Calculated properties

| Formula | Space group | System | measured | Method | Remark | Result |
|---|---|---|---|---|---|---|
| (010) LiNaSe2Zn surface | #12 | 8.1 Å film | - | r2SCAN | - | electron affinity 2.70 eV |
| AgTlI2 | I4/mcm | (100) surface, 4.1 Å film | - | PBEsol | - | electron affinity 3.56 eV |
| (001) MnNi2 surface | #141 | 21.5 Å film | - | r2SCAN | - | magnetic moment 1.64 μB per atom |
| (100) CuAl2-type FeGe2 surface | - | 11.6 Å film | - | HSE06 | - | work function 4.80 eV |
| HfO3Ra | #221 | neutral oxygen interstitial, 35-atom cell, from the pure elements | - | r2SCAN | - | formation energy 4.04 eV |
| Pm2O3 | P-3m1 | neutral O vacancy (4-fold site), 30-atom cell | - | r2SCAN | 4f levels left out | calculated widest gap near the Fermi level 3.050 eV; calculated gap between filled and empty levels 0.996 eV |
| (100) Pb3SeTe2 surface | #59 | 8.9 Å film | - | LDA | doubtful: it includes the strain energy of another functional's geometry | surface energy 0.47 J/m² |
| SnPt3Se8 | P-3m1 | neutral Pt-on-Se antisite (site 1 of 4), 36-atom cell | - | r2SCAN+D3(BJ) | - | density of states within about 0.4 eV of the Fermi level 0.107 states/eV per atom |
| (100) Au2InPd surface | #119 | 4.1 Å film | - | HSE06 | - | calculated band gap 0.00 eV |
| AgIn5Mg4 | #123 | neutral vacancy on the indium sublattice (site 3 of 3), 40-atom cell, from the pure elements | - | WC | doubtful: it includes the strain energy of another functional's geometry | formation energy 1.06 eV |
| orthorhombic LaLuO3 | - | - | - | HSE06 | - | onset of strong absorption (10 per μm) 6.814 eV; reflectance at 589 nm 11.89 %; refractive index at 589 nm 2.053; extinction coefficient at 589 nm 0.000; refractive index at 193 nm 2.615; extinction coefficient at 193 nm 0.001 |
| chalcopyrite GeMgP2 | - | - | GeMgP2 (sphalerite, F-43m): band gap 2.0 eV | HSE06 | - | calculated widest gap near the Fermi level 2.106 eV; calculated gap between filled and empty levels 2.106 eV |